Computed values

At the r2SCAN meta-GGA level, La$_4$Ir$_2$Ag$_5$ (space group No. 10) shows a width of the hyperbolic region of 0.00 eV and an interband ε$_2$ averaged over 800–2500 nm of 39.
According to r2SCAN meta-GGA, BaCu$_3$Zn (space group No. 11) has a width of the hyperbolic region of 0.00 eV and an interband ε$_2$ averaged over 800–2500 nm of 32.
According to r2SCAN meta-GGA, CaLaMg$_{10}$ (space group No. 47) has a width of the hyperbolic region of 0.00 eV and an interband ε$_2$ averaged over 800–2500 nm of 46.
At the r2SCAN meta-GGA level, MgIn$_2$ (space group No. 71) shows a width of the hyperbolic region of 0.00 eV and an interband ε$_2$ averaged over 800–2500 nm of 50.
At the r2SCAN meta-GGA level, Ca$_3$Mg$_3$In$_8$ (space group No. 71) shows a width of the hyperbolic region of 0.00 eV and an interband ε$_2$ averaged over 800–2500 nm of 38.
According to r2SCAN meta-GGA, ordered Mg$_3$Ga$_{0.5}$Al$_{0.5}$ (space group No. 38) has a width of the hyperbolic region of 0.00 eV and an interband ε$_2$ averaged over 800–2500 nm of 80.
According to r2SCAN meta-GGA, Sr$_3$PdPt$_6$B$_2$ (space group No. 166) has a width of the hyperbolic region of 0.00 eV and an interband ε$_2$ averaged over 800–2500 nm of 40.
At the r2SCAN meta-GGA level, Ca$_3$LaGa$_2$ (space group No. 26) shows a width of the hyperbolic region of 0.00 eV and an interband ε$_2$ averaged over 800–2500 nm of 30.
At the r2SCAN meta-GGA level, Mo5NiRh6 (space group Immm) shows a width of the hyperbolic region of 0.00 eV and an interband ε$_2$ averaged over 800–2500 nm of 86.
At the r2SCAN meta-GGA level, CaSc2Zn9 (space group R-3m) shows a width of the hyperbolic region of 0.00 eV and an interband ε$_2$ averaged over 800–2500 nm of 43.
At the r2SCAN meta-GGA level, BaAg2In5 (space group Immm) shows a width of the hyperbolic region of 0.00 eV and an interband ε$_2$ averaged over 800–2500 nm of 52.
According to r2SCAN meta-GGA, Mg$_5$CuAg$_4$ (space group No. 123) has a width of the hyperbolic region of 0.00 eV and an interband ε$_2$ averaged over 800–2500 nm of 13.